Within r2SCAN, interstitial nitrogen near the interface of SiO2 on Si3N4 (1.2 Å deep in the amorphous SiO2 measured from interface #1, number of bonds: 1 to N for charge +3 e, 3 to Si for charge -3 e) (remark: one site in one model; the defect moves or rebonds away from this site; its depth differs with its charge; the same calculation in HSE06 missed its lab check) is found to have a +1/0 CTL referenced to the VBM of amorphous Si3N4 of 0.05 eV and a 0/-1 CTL referenced to the VBM of amorphous Si3N4 of 0.84 eV.
H interstitial near the amorphous Al2O3/amorphous Si3N4 interface (2.3 Å deep in the amorphous Si3N4 measured from interface #2, number of bonds: 1 to N for charge +1 e, 1 to Si for charge -1 e) was studied in HSE06 (remark: one site in one model; this method missed its lab check), where its +1/-1 CTL referenced to the VBM of amorphous Si3N4 equals 2.39 eV, its CTL (+1/-1) depth below the a-Si3N4 CBM equals 2.06 eV, its +1/-1 CTL referenced to the VBM of amorphous Al2O3 equals 4.52 eV and its CTL (+1/-1) depth below the a-Al2O3 CBM equals 0.92 eV.
nitrogen vacancy (V_N) in the vicinity of the Si3N4/GaN(1-100) interface (5.2 Å from interface 2 in a-Si3N4, coordinated by 3 Si) was studied in HSE06 (remark: one site in one model; one charge is only metastable; this method missed its lab check), where its +1/-1 CTL referenced to the VBM of amorphous Si3N4 equals 2.96 eV, its CTL (+1/-1) depth below the a-Si3N4 CBM equals 1.49 eV, its thermodynamic charge transition level ε(0/-1) referenced to the GaN valence band maximum equals 3.84 eV, its depth of the (0/-1) level below the GaN conduction band minimum equals -0.63 eV, its 0/-1 CTL referenced to the VBM of amorphous Si3N4 equals 2.92 eV and its CTL (0/-1) depth below the a-Si3N4 CBM equals 1.52 eV.